Formula & Symmetry & Case & Method & Remark & Result \\
\hline
α-cristobalite SiO2(101) surface with 4.9 single silanol groups per nm² & - & band of the Si-O stretch of O bonded to Hf and Si (mixed with the Hf-O stretch of O bonded to Hf and Si; one mode per cell) at the reacting site after the step O-HfCl3* + H2S → O-HfCl2(SH)* + HCl (earlier: HfCl4 binds at O-H and loses Cl as HCl), slab model with a cell area of 1.6 nm² & DFT-PBEsol & not checked against measurements; the product may have lower forms; rough, from few k-points & in-plane infrared intensity Ix + Iy per cell 200 km/mol \\
an O vacancy near the interface of amorphous La2O3 on amorphous HfO2 & - & 0.4 Å into the amorphous HfO2 from interface 2, at a site bonded to 3 Hf + 1 La, Fermi level at the VBM of amorphous La2O3, against O2 molecules & HISS & one site in one model; not converged with the cell's size; a lower structure may be missing; not checked against measurements & formation energy of the +2 charge state -1.60 eV \\
solid C7H20BNOSi (SMILES [BH3-][N+]1([Si](C)(C)C)CCOCC1) & - & molecular crystal, space group P21/c, 4 formula units per primitive cell & PBE0-D4//rev-vdW-DF2 & the same calculation in rev-vdW-DF2 missed its lab check on differences between like compounds & static sublimation energy without vibrational contributions 94.4 kJ/mol; sublimation enthalpy ΔH_sub at 298 K 89.1 kJ/mol; D4 London dispersion contribution to the sublimation energy (no vibrations) 77.7 kJ/mol \\
amorphous indium zinc oxide with an atomic In:Zn ratio of 1:1 & - & O atom (bonded to 1 In and 2 Zn; to 2 In and 2 Zn without the defect; 2.67 Å from the defect) at an O vacancy holding two H (charge 0; as two H on metals; the missing O was bonded to 3 In and 1 Zn; nearest metals Zn at 1.9 Å, In at 2.1 Å, In at 2.2 Å, In at 2.8 Å and In at 3.0 Å) & DFT-r2SCAN & not checked against measurements; a learned potential made the glass; with the core hole its sign may differ & initial-state O 1s core-level binding energy shift relative to the O average in the defect-free film -0.31 eV; initial-state O 1s core-level shift (CLS) from the same atom's binding energy in the pristine structure 0.02 eV \\
O vacancy near the interface of m-ZrO2(001) on a-SiO2 & - & d = 1.9 Å from interface 2 into a-SiO2, local coordination 2 × Si & DFT-HSE06 & one site in one model; not converged with the cell's size; this method missed its lab check; includes rebonding & offset ΔQ of the potential energy minima in the configuration coordinate diagram, +2/0 21.7 amu^½ Å \\
monoclinic HfO2 & P21/c & In on Hf's site next to Sc on Hf's site, charge -1, spin 1/2, about C1 symmetry, nucleus: Hf with 7 O at 2.05 to 2.25 Å, 2.1 Å from the atom with the most spin & DFT-HSE06 & a lower, rearranged state exists; the isotropic part lacks core polarization & A_iso(¹⁷⁷Hf) -18.3 MHz; dipolar ¹⁷⁷Hf hyperfine coupling constant T (A∥ = a_iso + 2T) -0.74 MHz \\
C_O + H near the interface of amorphous Al2O3 on amorphous InGaZnO4 & - & 3.5 Å into the a-InGaZnO4 from interface 2 & TASK & one site in one model; the passivant doesn't stay bonded at the defect; includes a wider rearrangement of the stack; an unsure charge correction; the same calculation in HSE06 missed its lab check & Fermi level above the amorphous InGaZnO4 VBM at which charge states +7 and +5 have equal formation energy 1.34 eV \\
the reaction IrCp(CO)2(g) → Ir(s) + 5/2 C2H2(g) + 2 CO(g) & - & - & CCSD(T) with measured sublimation enthalpies & - & ΔH_298K for the reaction 5.51 eV \\
Ti at the Σ3 (111)[1-10] symmetric tilt grain boundary in bcc W & - & substituting for W, 5.75 solute atoms per nm² & PBEsol with spin–orbit coupling + Landauer transport & the same calculation in r2SCAN missed its lab check on pure metals' clean boundaries; the solute hardly binds there; the solute's site lies off the boundary plane; the functionals differ widely on the added resistance; may not be converged & impurity-induced excess boundary resistance (resistance × area) 0.52 fΩ m²; AR 1.96 fΩ m²; mean electron reflection probability 60.9 %; ballistic Landauer conductance per unit area 0.3101 ×10¹⁵ S/m² \\
shorted FeCAP made of (001)-oriented Pca21 HfO2 and W(110) electrodes & - & 8 cation planes thick, bcc W strained to fit the film, abrupt single-domain model, polarization counted from cubic fluorite, with 1/2 O added for each outermost cation at its top interface, polarized away from the top interface, at the interface that the polarization points away from & r2SCAN+rVV10 & not checked against measurements & interlayer spacing between the last cation layer of the film and the first electrode layer 3.02 Å; electrode rumpling (first atomic layer) 0.24 Å; QTAIM charge per unit area on the closer half of the electrode 6.58 e/nm²; average Bader charge of the film's outermost O atoms -1.22 e; max. height of film O above the film's terminating cation layer 1.76 Å \\
GaSb(110) clean surface & - & reaction H2Se(g) → SeH* + H* (dissociative adsorption; SeH goes to the Ga atom and H to the Sb atom) at two bonded surface atoms (bare Ga and bare Sb), 1.58 nm² simulation cell & r2SCAN+rVV10 & - & new Se-Ga bond length in the product 2.37 Å; new H-Sb bond length in the product 1.71 Å \\
Ru(0001) (clean) & - & band of the symmetric C-H stretch of CH2 bonded to C and three Ru (one mode per cell) at the reacting site after the step ZnEt2 → ZnEt* + Et*, slab model with a cell area of 1.0 nm² & rev-vdW-DF2 & not checked against measurements; the product may have lower forms & surface-normal component of the infrared intensity per cell 2.0 km/mol \\
zincite (ZnO) & - & complex of lithium on the zinc site and lithium on the zinc site (LiZn–LiZn), charge -1, spin 1/2, about C1 symmetry, nucleus: Zn with 4 O at 1.95 to 1.98 Å, 1.98 Å from the atom with the most spin & PBEsol on HSE06 geometries & the isotropic part lacks core polarization & isotropic hyperfine coupling constant of ⁶⁷Zn -16.2 MHz; b(⁶⁷Zn) (hyperfine convention A∥ = a + 2b) -2.45 MHz \\
gaseous Si(OH)2(OEt) & - & name: ethoxodihydroxosilicon & G0W0@ωB97X-D3(BJ)//ωB97X-D3(BJ) & not checked against measurements & negative of the energy of occupied level 7 relative to vacuum, counted from the highest, degenerate levels grouped 13.3 eV; negative of the energy of occupied level 8 relative to vacuum, counted from the highest, degenerate levels grouped 13.7 eV; negative of the energy of occupied level 9 relative to vacuum, counted from the highest, degenerate levels grouped 13.8 eV; negative of the energy of occupied level 10 relative to vacuum, counted from the highest, degenerate levels grouped 14.0 eV; negative of the energy of occupied level 11 relative to vacuum, counted from the highest, degenerate levels grouped 14.7 eV; negative of the energy of occupied level 12 relative to vacuum, counted from the highest, degenerate levels grouped 14.7 eV \\
gaseous Pt(CO)2(NCMe) & - & name: (acetonitrile)dicarbonylplatinum & binary-encounter-Bethe (BEB) theory on Hartree-Fock orbitals with an ωB97M-V threshold & not checked against measurements & total cross section for ionization by electron impact at 70 eV 16.2 Å²; total cross section for ionization by electron impact at 100 eV 16.3 Å²; total cross section for ionization by electron impact at 200 eV 13.7 Å²; total cross section for ionization by electron impact at 500 eV 8.40 Å²; total cross section for ionization by electron impact at 1000 eV 5.19 Å² \\
reaction intermediate of ReF6 + AlI3 → ReF5I + AlFI2 (ligand exchange, gas phase) & - & 2S+1 = 2, both reacting bonds (old and new) present & PW6B95-D3(BJ)//ωB97X-D3(BJ) & not checked against measurements; strong spin-orbit coupling is left out & enthalpy at 298 K with respect to the infinitely separated reactants -31.5 kJ/mol \\